Computed values

InGaZnO4 (amorphous), O atom (neighbours Ga at 1.89 Å (which has 6 O), In at 2.11 Å (5 O), In at 2.26 Å (4 O); 2.88 Å from the defect) at an O vacancy (charge 0; the missing O was bonded to 2 In and 1 Ga; nearest metals Ga at 1.7 Å, In at 1.9 Å, In at 2.7 Å, In at 3.5 Å and In at 3.6 Å)
functional: r2SCAN with a full core hole
remark: such values missed their lab check; a learned potential made the glass
shift of the onset of the O K-edge absorption (relative to the same atom without the defect): -0.57 eV
shift of the centroid of the O K-edge absorption (relative to the same atom without the defect): 0.08 eV